{"formula": "Na2CoGeO4(010) surface", "sg": "Pc, monoclinic", "case": "O-terminated, with NaCo, O and O beneath", "xc": "r2SCAN+U", "specific surface energy [J m⁻²]": 0.7}
{"formula": "Cs2Ni(NO3)4(001) surface", "sg": "P-1, triclinic", "case": "CsO-terminated, with O beneath", "xc": "r2SCAN+U", "specific surface energy [J m⁻²]": 0.1}
{"formula": "DyMoO4Cl(110) surface", "sg": "C2/m, monoclinic", "case": "Cl-terminated, with O beneath", "xc": "r2SCAN meta-GGA", "specific surface energy [J m⁻²]": 0.5}
{"formula": "La5Rh4(100) surface", "sg": "Pnma, orthorhombic", "case": "Rh-terminated, with 2 La and 2 La beneath", "xc": "r2SCAN meta-GGA", "specific surface energy [J m⁻²]": 0.9}
{"formula": "1:2 ordered perovskite barium calcium niobate(10-10) surface", "case": "terminated by half a plane of BaCaO, with 2 O beneath", "xc": "r2SCAN meta-GGA", "specific surface energy [J m⁻²]": 1.1}
{"formula": "paracostibite (cobalt sulfoantimonide)", "case": "(100) slab, SbS-terminated, with Co beneath", "xc": "r2SCAN meta-GGA", "specific surface energy [J m⁻²]": 1.1}
{"formula": "InCr2Se4", "sg": "Fd-3m", "case": "(111) surface, ending in half a plane of Cr over In", "xc": "r2SCAN meta-GGA", "specific surface energy [J m⁻²]": 0.5}
{"formula": "SrPdGa3(101) surface", "sg": "Cmcm, orthorhombic", "case": "Ga-terminated, with SrPdGa beneath", "xc": "r2SCAN meta-GGA", "specific surface energy [J m⁻²]": 1.0}
{"formula": "low-temperature monoclinic barium bismuth oxide(111) surface", "sg": "P21/c, monoclinic", "case": "terminated by 2 O, with 2 O and O beneath", "xc": "r2SCAN meta-GGA", "specific surface energy [J m⁻²]": 0.7}
{"formula": "cobalt(II) orthoborate (Co3(BO3)2)", "sg": "Pnnm, orthorhombic", "case": "(001) slab, Co-terminated, with 2 O beneath", "xc": "r2SCAN+U", "specific surface energy [J m⁻²]": 1.1}
{"formula": "La3YO6(10-11) surface", "sg": "R-3, rhombohedral", "case": "terminated by half a plane of Y, with O beneath", "xc": "r2SCAN meta-GGA", "specific surface energy [J m⁻²]": 1.6}
{"formula": "monoclinic vanadium(IV) oxide(010) surface", "sg": "P21/c, monoclinic", "case": "O-terminated, with V beneath", "xc": "r2SCAN meta-GGA", "specific surface energy [J m⁻²]": 0.7}
{"formula": "SrNi3Ge2", "sg": "P63/mmc", "case": "(0001) surface, ending in half a plane of Sr over Ge", "xc": "r2SCAN meta-GGA", "specific surface energy [J m⁻²]": 1.2}
{"formula": "kyawthuite (bismuth antimonate)", "case": "(100) slab, terminated by half a plane of Bi, with O beneath", "xc": "r2SCAN meta-GGA", "specific surface energy [J m⁻²]": 0.8}
{"formula": "NaCl-type thorium(IV) carbide(110) surface", "case": "terminated by half a plane of ThC, with ThC beneath", "xc": "r2SCAN meta-GGA", "specific surface energy [J m⁻²]": 1.3}
{"formula": "HfNbC2(10-11) surface", "sg": "R-3m, rhombohedral", "case": "terminated by half a plane of Nb, with C beneath", "xc": "r2SCAN meta-GGA", "specific surface energy [J m⁻²]": 3.0}
{"formula": "MnGa4", "sg": "Im-3m", "case": "(110) surface, ending in half a plane of Ga over MnGa2", "xc": "r2SCAN meta-GGA", "specific surface energy [J m⁻²]": 1.3}
{"formula": "K2SnBi", "sg": "Pbcm", "case": "(100) surface, ending in K over Bi", "xc": "r2SCAN+rVV10", "specific surface energy [J m⁻²]": 0.4}
{"formula": "Tl4Nb2S11(010) surface", "sg": "P-1, triclinic", "case": "S-terminated, with Tl, S, S, S, Nb and S beneath", "xc": "r2SCAN+rVV10", "specific surface energy [J m⁻²]": 0.3}
{"formula": "YPdSn(101) surface", "sg": "Pnma, orthorhombic", "case": "Y-terminated, with YPdSn beneath", "xc": "r2SCAN meta-GGA", "specific surface energy [J m⁻²]": 1.1}
{"formula": "lithium tetrachlorogallate (LiGaCl4)", "sg": "P21/c, monoclinic", "case": "(100) slab, Cl-terminated, with Li beneath", "xc": "r2SCAN meta-GGA", "specific surface energy [J m⁻²]": 0.1}
{"formula": "BaLaAlO4(001) surface", "sg": "P212121, orthorhombic", "case": "La-terminated, with O beneath", "xc": "r2SCAN meta-GGA", "specific surface energy [J m⁻²]": 1.1}
{"formula": "BiSiTe3(0001) surface", "sg": "P-31m, trigonal", "case": "terminated by 3 Te, with Si beneath", "xc": "r2SCAN+rVV10", "specific surface energy [J m⁻²]": 0.1}
{"formula": "Ba2In2O5", "sg": "Pmm2", "case": "(010) surface, ending in half a plane of InO2 over Ba", "xc": "r2SCAN meta-GGA", "specific surface energy [J m⁻²]": 1.3}
{"formula": "rutile-type nickel difluoride(100) surface", "case": "F-terminated, with Ni beneath", "xc": "r2SCAN+U", "specific surface energy [J m⁻²]": 0.9}
{"formula": "Heusler Ni2MnSn(111) surface", "sg": "Fm-3m, cubic", "case": "terminated by half a plane of Mn, with Ni beneath", "xc": "r2SCAN meta-GGA", "specific surface energy [J m⁻²]": 1.7}
{"formula": "Ca2Hf7O16", "sg": "R-3", "case": "(01-12) surface, ending in O over O and Hf", "xc": "r2SCAN meta-GGA", "specific surface energy [J m⁻²]": 1.7}
{"formula": "CaB3O5(OH)", "sg": "Pna21, orthorhombic", "case": "(010) slab, OH-terminated, with O beneath", "xc": "r2SCAN meta-GGA", "specific surface energy [J m⁻²]": 0.8}
{"formula": "m-Ni4B3(110) surface", "case": "Ni-terminated, with NiB beneath", "xc": "r2SCAN meta-GGA", "specific surface energy [J m⁻²]": 2.2}
{"formula": "Tm2(C2O4)3·6H2O(-121) surface", "sg": "P-1, triclinic", "case": "TmC2O6H5-terminated, with CO3H beneath", "xc": "r2SCAN+rVV10", "specific surface energy [J m⁻²]": 0.6}
{"formula": "Sc2Te(100) surface", "sg": "Pnma, orthorhombic", "case": "Te-terminated, with Sc beneath", "xc": "r2SCAN meta-GGA", "specific surface energy [J m⁻²]": 0.8}
{"formula": "CaMnF5(11-2) surface", "sg": "C2/c, monoclinic", "case": "F-terminated, with F and F beneath", "xc": "r2SCAN+U", "specific surface energy [J m⁻²]": 0.4}